Calculated properties

With PBEsol, we obtain for CdHgZn5Te7 in R3m a volume per atom of 30 Å³ per atom.
Calculations on orthorhombic Mo4CaBaO8 in Amm2 with PBEsol yield a volume per atom of 12 Å³ per atom.
Calculations on tetragonal VWTa2 in P4/mmm with rMS-RPBEl yield a volume per atom of 16 Å³ per atom.
Calculations on cubic Cu4ZrLi in F-43m with MS-PBEl yield a volume per atom of 14 Å³ per atom.
With SevenNet-0 (machine-learned potential), we obtain for rhombohedral Sn2CdAs2 in R-3m a volume per atom of 26 Å³ per atom.
With r2SCAN, we obtain for CsSn4Bi3 in P4/mmm a volume per atom of 37 Å³ per atom.
With LDA, we obtain for tetragonal AlCuMg4 in I422 a volume per atom of 19 Å³ per atom.
Calculations on Mg3HgS3Se in Cm with AM05 yield a volume per atom of 24 Å³ per atom.